Calculations on W<sub>3</sub>GeSi<sub>5</sub> (space group Fmm2) with PET-OMAD-S (machine-learned potential) yield a VRH shear modulus G of 163.9 GPa and a Hill-averaged Young's modulus of 390.4 GPa.

With PET-OMat-S (machine-learned potential), we obtain for LiCo2S2O2 (space group Cm) a VRH shear modulus G of 36.10 GPa, a Hill-averaged Young's modulus of 94.17 GPa and a Poisson's ratio ν<sub>H</sub> in the Hill approximation of 0.304.